| crystal | symmetry | case | method | result |
|---|---|---|---|---|
| tetragonal GdB4 | P4/mbm | N_B (site 3 of 3), sublattice concentration 1/32 | DFT (PBEsol) | substitution energy E_sub 1.8 eV |
| monoclinic Sb4P3Se | Pm | - | DFT (PBEsol) | atomic volume 23 Å3/atom |